Crystal	Symmetry	Case	Method	Remark	Result
Mg2GeO4	Fd-3m, no. 227	Ga_Ge, 1 in every 8 substituted	DFT-PBEsol	-	substitution energy 2.05 eV
(0 1 0) LaYCo2 surface	Amm2, no. 38	10.0-Å-thick slab	DFT-HSE06	doubtful: it includes the strain energy of another functional's geometry	surface energy 1.15 J/m²
B8C4Se3S	C2, no. 5	-	DFT-r2SCAN	-	computed band gap 1.17 eV
MgCu2O4	Imma, no. 74	N_O (next to 2 Cu and 2 Mg), dopant: N, 6.25%	DFT-HSE06	doubtful	net spin moment of the cell 9.111 μB